Computed values

* the reaction SiH3CH3* → CH3* + SiH3* on Si-terminated CoSi2(111) precovered with 4.0 (Cp) per nm², 1.49 nm² cell: harmonic transition-state theory on r2SCAN+rVV10//rev-vdW-DF2 (remark: the same calculation in rev-vdW-DF2 missed its lab check on clean surfaces' barriers; the layer has a lower arrangement that the search missed; the barrier may be too high, as the path starts above the reactants' lowest state; a structure isn't fully relaxed; the barrier may be too low, as DFT didn't follow the whole path) log10 of the forward rate constant in s⁻¹ at 200 °C -14.4, log10 of the forward rate constant in s⁻¹ at 300 °C -9.5, log10 of the forward rate constant in s⁻¹ at 400 °C -6.1, log10 of the reactive sticking probability at 300 °C, assuming no blocking by the layer -21.9
* interstitial H near the interface of pseudomorphic Ge on Si(001), bonded to 2 Si (charge +1) or 1 Si (charge -1), 4.1 Å into Si from interface 1: HSE06 (remark: one site in one model; its depth differs with its charge) M_tot (spin) for charge state +1 0.00 μB, d(H–Si), shortest bond of the H atom, q = +1 1.582 Å, q_IAO(H), charge state +1 -0.14 e
* a-In–Ga–Zn–O with cation ratio In:Ga:Zn = 2:3:1, In atom (bonded to 5 O; to 4 O without the defect; 2.84 Å from the defect) at interstitial H (charge +1; as a hydroxyl; nearest metals Ga at 2.5 Å, In at 2.6 Å, In at 2.8 Å, In at 2.8 Å and In at 3.1 Å): HSE06 on r2SCAN geometries (remark: such values missed their lab check, which had only other elements; a learned potential made the glass; the sign means little, as η is near 1) ¹¹⁵In nuclear quadrupole coupling constant (C_Q) -263 MHz
* Ti(CH2)Cl3* dissociating to TiCl3* + CH2* on Si/Ti-terminated C54 TiSi2(131) in the a < b < c axis convention: harmonic transition-state theory on RPBE//rev-vdW-DF2 log10 of the forward rate constant in s⁻¹ at 200 °C 9.6, log10 of the forward rate constant in s⁻¹ at 300 °C 10.1, log10 of the forward rate constant in s⁻¹ at 400 °C 10.5, log10 of the reverse rate constant in s⁻¹ at 300 °C, per site at unit coverages 1.9
* a-Ga-Zn-O (cation ratio Ga:Zn = 1:2), Zn atom (neighbours O at 1.93, 2.18 and 2.36 Å; H at 1.53 Å; nearest metal Zn at 2.83 Å; 1.53 Å from the defect) at an O vacancy holding two H (charge 0; as two H on metals; the missing O was bonded to 1 Ga and 3 Zn; nearest metals Ga at 1.8 Å, Zn at 2.1 Å, Zn at 2.2 Å, Zn at 3.1 Å and Zn at 3.2 Å): LAK on r2SCAN geometries (remark: such values missed their lab check; a learned potential made the glass; includes a lasting rearrangement of the glass) nuclear quadrupole coupling constant C_Q of ⁶⁷Zn -52.6 MHz, electric field gradient asymmetry parameter 0.80
* 2H-MoTe2 in P63/mmc, Br on Te's site: G0W0 from r2SCAN + r2SCAN+rVV10 relaxation energies (remark: not converged with the cell's size; not checked against measurements) (0/+) thermodynamic transition level above the valence band edge 0.90 eV
* adsorbed HCHO on Ru(0001) with preadsorbed CH2CHCH2 at 2.9 per nm², periodic surface cell of 1.02 square nanometres: r2SCAN+rVV10//rev-vdW-DF2 (remark: the same calculation in rev-vdW-DF2 missed its lab check on clean surfaces) adsorbate binding energy (negative = attractive) -1.75 eV, ΔΔE_ads vs. clean surface (positive = weaker binding) -0.14 eV
* a-In–Ga–Zn–O with cation ratio In:Ga:Zn = 2:1:2, O atom (neighbours Ga at 1.85 Å (which has 4 O), Zn at 1.86 Å (3 O), Zn at 1.92 Å (4 O); 3.38 Å from the defect) at an O vacancy holding one H (charge +1; as H on metal; the missing O was bonded to 2 In and 1 Zn; nearest metals In at 2.1 Å, Zn at 2.5 Å, Zn at 2.6 Å, In at 2.7 Å and Zn at 3.2 Å): HSE06 ΔSCF on r2SCAN geometries (remark: not checked against measurements; a learned potential made the glass; without the cell's charged background, about 0.2 eV higher per unit of positive charge) O 1s XPS binding energy shift vs. the mean over O atoms in the defect-free film -0.17 eV
* bare AlN(10-10), ordered monolayer of the phosphonic acid C12H27O3P (R-PO(OH)2 → RPO3H* + H*, R = dodecyl, H* on a surface anion), 4.32 molecules per nm², 2 per cell: optB88-vdW on rev-vdW-DF2 geometries (remark: not checked against measurements; protons moved, so the layer isn't quite the equation's product; the molecules pull a cation off the surface, and may etch it) energy change per molecule on reaction of the gas with the uncoated surface (negative if energy is released) -7.12 eV
* bare Ir(111), C atom (bonded to O and 3 C) of intact adsorbed tBuOH, coverage 0.98 per nm²: RPBE ΔSCF on r2SCAN+rVV10 geometries (remark: its lab check passed, but had no case like this) BE(C 1s) relative to the Fermi edge with single-line experimental calibration 286.42 eV
* dipalladium silicide in P-62m, No. 189, vacancy-mediated Sb diffusion, on the Pd sublattice, in a pair with one Pd vacancy: r²SCAN Q_B(Sb, TS) from Bader charge analysis 0.47 e, μ(Sb) at the transition state 0 μB, V_rel (saddle point) 12.8 Å3, closest Sb-Pd contact in the saddle-point configuration 2.64 Å, closest Sb-Si contact in the saddle-point configuration 2.85 Å
* niobium subnitride in P-31m, No. 162, Ge interstitial: r²SCAN (remark: not checked against measurements; a lower, disordered structure isn't counted; it pushes an atom of N off its site) Ge defect formation energy (reference: elemental bulk Ge) 4.06 eV
* amorphous HfO2 surface with F at an areal density of 6.7 atoms/nm², surface Hf atom (bonded to 6 O, and to Cl of the adsorbate; 3.9 Å below the adsorbate-free surface's top heavy atom) beside intact adsorbed TiCl4, θ = 0.84 nm⁻²: PBEsol ΔSCF on r2SCAN+rVV10 geometries (remark: its lab check passed, but had no case like this; one small patch, and a learned potential made the glass; the surface is metastable, as it has a lower form; a bond of the surface opens; less sure for a transition metal in a compound) Hf 4f7/2 binding energy shift relative to the substrate peak 0.49 eV
* gaseous S(NMe2)2, name: bis(dimethylamido)sulfur: ωB97X-D3(BJ) stockholder (Hirshfeld) charge on S 0.07 e, Hirshfeld group charge per coordinated dimethylamide -0.03 e
* β-Si3N4 in P63/m, Nb on Si's site, charge 0, spin 1/2, about Cs symmetry, nucleus: N with 2 Si at 1.69 to 1.70 Å and 1 Nb at 1.95 Å, 1.95 Å from the atom with the most spin: HSE06 N_p↑ − N_p↓ in the atom's PAW sphere -0.003 electrons
* Cu(110) with subsurface interstitial F, F areal density 1.8 nm⁻², energetically preferred site between 2.15 and 4.3 Å deep: r2SCAN+rVV10 on rescaled rev-vdW-DF2 geometries (remark: the same calculation in rev-vdW-DF2 missed its lab check on pure metals; a whole plane shifted sideways, so it may depend on the slab's size; metastable, as a structure with a displaced host atom lies lower; reference state: has an imaginary mode, so a lower structure may lie near) energy relative to the adsorbed state F* 3.43 eV
* (0001) face of hexagonal-phase La2O3 after hydroxylation, with OH at an areal density of 10.0 nm⁻², O atom (in CHO2; bonded to C, and to 2 La of the surface; accepting an H bond from O) of the adsorbed product of the step OH* + HCOOH → O2CH* + H2O, θ = 0.83 nm⁻²: PBEsol ΔSCF on r2SCAN+rVV10 geometries (remark: its lab check passed, but had no case like this; one of several forms of this termination; the surface is metastable, as it has a lower form; the substrate's O line converged slowly; the product may have lower forms; a little less sure, as it converged slowly) O 1s binding energy shift relative to the substrate peak 3.57 eV
* fluorinated (111) surface of cubic bixbyite In2O3, 3.4 F atoms/nm², reaction In(dmae)* + F* + Hdmae(g) → In(dmae)2* + HF(g) (dmae = 2-dimethylaminoethoxide) at a top In atom (originally bonded to 3 O and 3 F), in-plane supercell area: 1.78 nm2: HSE06-D3(BJ)//r2SCAN+rVV10 (remark: not checked against measurements; a state may be metastable; crowded by its periodic images) reaction energy ΔE for taking up the ligand -0.28 eV
* gaseous Ru(PF3)5, 10 Pa in 100 Pa N2: unimolecular rate theory on ωB97M(2)//PBE0-D3(BJ) (remark: the same calculation in ωB97M-V missed its lab check on main-group rates) common logarithm of the upper bound to the total one-step unimolecular thermal decomposition rate in s⁻¹ at 200 °C -1.2, common logarithm of the upper bound to the total one-step unimolecular thermal decomposition rate in s⁻¹ at 300 °C 2.5
* a shorted capacitor of polar (Pca21) HfO2 (001) between Co-ended CoSi2(001) electrodes, 8 cation planes thick, fluorite-type CoSi2 strained to fit the film, abrupt single-domain model, polarization counted from cubic fluorite: PBEsol in Quantum ESPRESSO on r2SCAN+rVV10 geometries (remark: the same calculation in HSE06 missed its lab check; the electrode is strained by up to 5.6%) hole injection barrier at the electrode to which the polarization points 1.36 eV
* zinc-blende ZnS(110) with 2/3 ML molecular H2S and 1/3 ML dissociated H2S (SH + H), ML counted per top Zn, reaction S-H* + SiH3(NiPr2) → S-SiH3* + HNiPr2 (first ligand exchange), 1.22 nm² simulation cell: r2SCAN+rVV10 (remark: this method missed its lab check on barriers; a barrierless path may exist; a lower path may exist; the reference surface relaxed to a lower form) barrier height referenced to the adsorbed state 0.41 eV, E_TS relative to separated reactants -0.06 eV, reverse activation energy from the adsorbed products 0.61 eV
* InAl3P4 in P-43m, No. 215, Na incorporated on the Al sublattice, ordered phase of the alloy: HSE06 spectral width of the emission at room temperature (e⁻ capture, initial q = -1) 0.32 eV
* 4H-carborundum, Fe incorporated on the Si sublattice, hexagonal Si position in the 4H lattice, charge q = +2, 2 unpaired e⁻, free-carrier scattering omitted, defects at 1E20/cm3: HSE06 (partly with r2SCAN force constants) + T-matrix and Boltzmann transport (remark: the same calculation in r2SCAN missed its lab check on dopants that give free carriers; the defect's scattering is probably a little low; leaves out scattering by the defect's spin or reorientation; from a small supercell, whose images affect the defect strongly) κ_L (⊥ c, 300 K) 236 W/(m K), c-axis lattice thermal conductivity κ_L at room temperature 210 W/(m K)
* a-SiO2 with CH3 bonded to surface Si at 4.1 groups/nm², O atom (in C12H28HfO4; bonded to C and Hf; one of 3 alike) of reacted Hf(OiPr)4 (split into C9H21HfO3 (on O) and C3H7O (on Si)), θ = 0.34 nm⁻²: HSE06 ΔSCF on r2SCAN+rVV10 geometries (remark: not checked against measurements; one small patch, and a learned potential made the glass; other products may be lower) core-level O 1s binding-energy shift (relative to O bonded to C and Hf in gaseous Hf(OiPr)4) -0.34 eV